RPBE gives CsMo$_6$Te$_7$(10$\bar{1}$1) (space group R$\bar{3}$, no. 148) (remark: relaxed again to a volume 11% larger than its try's) a CO adsorption energy (RPBE) of -1.15 eV. r2SCAN+rVV10 predicts that the (111) surface of Cs2NaRhF6 (space group Fm-3m) (remark: about 1.7 eV more on a face of like energy) has an electron affinity (semilocal DFT) of 1.67 eV and an IE (semilocal DFT) of 4.21 eV. r2SCANh predicts that BiCuTe$_2$ (space group P3m1, no. 156) has a calculated bandgap energy of 1.1 eV. DFT-PBEsol predicts that an isolated Fe impurity in Ta$_5$B$_6$ (space group Cmmm, no. 65) has an enthalpy of dissolution per Fe atom of 0.78 eV, a Fe solution enthalpy at saturation of 1.15 eV and a change in crystal volume on incorporating a single iron impurity of -4.4 Å³.